r2SCAN+rVV10 predicts that a free-standing θ-Al2O3(100) slab (C2/m) with 3 cation layers (bare slab, Miller indices for a 11.8 × 2.9 × 5.6 Å cell) (remark: not checked against measurements) has a surface stress component parallel to the 2.90 Å lattice vector (positive = tensile) of 2.14 N/m, an in-plane surface stress normal to the 2.90 Å lattice vector (positive = tensile) of 3.82 N/m and an absolute off-diagonal component of the surface stress tensor, with one axis along the 2.90 Å cell edge of 0.00 N/m.